DFT results

rMS-RPBEl gives TiCoAl (I4mm) a density of states within about 0.4 eV of the Fermi level of 0.915 states/eV per atom.
HSE06 gives Ba substituting for Ti in gamma-TiAl (P4/mmm) (1 in 16) a density of states within about 0.4 eV of the Fermi level of 0.601 states/eV per atom.
r2SCAN gives Mo substituting for V in VRh (P4/mmm) (1 in 16) a density of states within about 0.4 eV of the Fermi level of 0.999 states/eV per atom.
PBEsol gives a neutral Au vacancy (VAu) (site 1 of 3) in Sr₂Au₄Ge₃As (P4̄m2) (30-atom supercell) a density of states within about 0.4 eV of the Fermi level of 0.398 states/eV per atom.